First-principles data

compound  space group  system  functional  remark  result
Rh7Ag  Fm-3m, cubic  -1.2% isotropic strain within the (001) plane  optB86b-vdW  -  electronic density of states near the Fermi level (within about 0.2 eV) 1.576 states/eV per atom
CaHgAs  P63/mmc, hexagonal  -  PBEsol  -  electronic density of states near the Fermi level (within about 0.2 eV) 0.418 states/eV per atom
ordered ScAs0.5Sb0.5  R-3m, rhombohedral  -  GAM  -  electronic density of states near the Fermi level (within about 0.2 eV) 0.251 states/eV per atom; average band velocity magnitude at E_F 6.195 10⁵ m/s
VMnPd6  P4/mmm, tetragonal  external pressure of 10 GPa  PBEsol+SOC  -  electronic density of states near the Fermi level (within about 0.2 eV) 0.638 states/eV per atom; maximum local spin moment 3.812 μB; largest magnitude of the atomic orbital moment μ_L 0.012 μB
Ti5TeS3  Cm  on the lattice of Zr5TeS3  SCAN+rVV10  doubtful: a control may not isolate what it is meant to, or may not be quite as described  electronic density of states near the Fermi level (within about 0.2 eV) 0.673 states/eV per atom
PdCuSn6  R-3, rhombohedral  in the PdAuSn6 lattice  optPBE-vdW  doubtful  electronic density of states near the Fermi level (within about 0.2 eV) 0.461 states/eV per atom
Ta4Nb4Mo  I4/mmm, tetragonal  -  r2SCAN  -  electronic density of states near the Fermi level (within about 0.2 eV) 1.160 states/eV per atom
A15 Nb3Pt  Pm-3n, cubic  -  vdW-DF3-opt2  -  electronic density of states near the Fermi level (within about 0.2 eV) 1.314 states/eV per atom
Ru3Ni  Pmm2, orthorhombic  +1.5% isotropic strain within the (001) plane  r2SCAN  -  electronic density of states near the Fermi level (within about 0.2 eV) 0.986 states/eV per atom; average band velocity magnitude at E_F 3.687 10⁵ m/s; total energy per atom referenced to zero strain 9.660 meV atom⁻¹; half-trace of the in-plane stress tensor (compression negative) 8.218 GPa
Cr2PdS6  P-31m, trigonal  external pressure of 2 GPa  vdW-DF2  -  electronic density of states near the Fermi level (within about 0.2 eV) 0.466 states/eV per atom; degree of spin polarisation around E_F 66.61 %; maximum local spin moment 2.277 μB
Ge2Si5C  P3m1, trigonal  external pressure of 3 GPa  GFN1-xTB (tight binding)  -  electronic density of states near the Fermi level (within about 0.2 eV) 0.079 states/eV per atom
HfNi2Si2  I4/mmm, tetragonal  -  sX-LDA  -  electronic density of states near the Fermi level (within about 0.2 eV) 0.317 states/eV per atom
CrAs2Se6  R3, rhombohedral  +2.4% isotropic strain within the (0001) plane  LDA  doubtful: the run may have ended in a false, metastable or unconverged electronic or spin state  electronic density of states near the Fermi level (within about 0.2 eV) 1.149 states/eV per atom; maximum local spin moment 0.000 μB
MnCu4S5  I-4, tetragonal  -  LDA  -  electronic density of states near the Fermi level (within about 0.2 eV) 0.762 states/eV per atom; degree of spin polarisation around E_F 5.36 %; maximum local spin moment 2.936 μB
Sr2ZrTaO6  Fm-3m, cubic  -  r2SCAN  -  electronic density of states near the Fermi level (within about 0.2 eV) 0.197 states/eV per atom
TiNiAl3  P3m1  -  HSE06  -  electronic density of states near the Fermi level (within about 0.2 eV) 0.471 states/eV per atom
Sc4Pt3Zn  P4/mmm, tetragonal  +1.6% (001) biaxial strain, out-of-plane dimension fixed  SG4  -  electronic density of states near the Fermi level (within about 0.2 eV) 0.558 states/eV per atom; half-trace of the in-plane stress tensor (compression negative) 4.294 GPa
epsilon-Cu3Sn  Pmmn, orthorhombic  -  PBEsol  -  electronic density of states near the Fermi level (within about 0.2 eV) 0.268 states/eV per atom
Sb  Fm-3m, cubic  -  PBEsol  -  electronic density of states near the Fermi level (within about 0.2 eV) 0.689 states/eV per atom; average band velocity magnitude at E_F 14.10 10⁵ m/s
RuCu  Pm-3m, cubic  -  revTPSS  -  electronic density of states near the Fermi level (within about 0.2 eV) 1.318 states/eV per atom; average band velocity magnitude at E_F 3.623 10⁵ m/s
Ta2MoSe2Te4  P3m1, trigonal  -  r2SCAN  -  electronic density of states near the Fermi level (within about 0.2 eV) 0.669 states/eV per atom
Ga4As3N  Pm-3m, cubic  -  LDA  doubtful  electronic density of states near the Fermi level (within about 0.2 eV) 0.475 states/eV per atom
TaAg8  I4/mmm  at 8 GPa  r2SCAN  -  electronic density of states near the Fermi level (within about 0.2 eV) 0.367 states/eV per atom
VSnS3Se  Pm, monoclinic  -  r²SCAN+rVV10  -  electronic density of states near the Fermi level (within about 0.2 eV) 0.230 states/eV per atom; degree of spin polarisation around E_F 76.76 %; maximum local spin moment 1.273 μB
Li4FeAs2  Immm, orthorhombic  -  vdW-DF2  -  electronic density of states near the Fermi level (within about 0.2 eV) 0.534 states/eV per atom; degree of spin polarisation around E_F -30.45 %; maximum local spin moment 2.726 μB
V2GaC  P63/mmc  +1% biaxial strain in the (0001) plane  WC  -  electronic density of states near the Fermi level (within about 0.2 eV) 0.567 states/eV per atom
FePd3Ag  Cmcm, orthorhombic  -  vdW-DF  -  electronic density of states near the Fermi level (within about 0.2 eV) 0.604 states/eV per atom; degree of spin polarisation around E_F -53.96 %; maximum local spin moment 3.284 μB
Nb2AlC MAX phase  P63/mmc, hexagonal  +3.6% strain applied along the [11-20] axis  AM05  -  electronic density of states near the Fermi level (within about 0.2 eV) 0.408 states/eV per atom
TiNbSe2Te2  P3m1  -  rVV10  -  electronic density of states near the Fermi level (within about 0.2 eV) 0.651 states/eV per atom
Hf4CdC2As  P-6m2, hexagonal  -  r2SCAN  -  electronic density of states near the Fermi level (within about 0.2 eV) 0.440 states/eV per atom
In2Ga3As2Bi3  Imm2, orthorhombic  -  WC  -  electronic density of states near the Fermi level (within about 0.2 eV) 0.098 states/eV per atom
Mo5Rh3Ni2  Cm, monoclinic  external pressure of 10 GPa  vdW-DF2  -  electronic density of states near the Fermi level (within about 0.2 eV) 0.898 states/eV per atom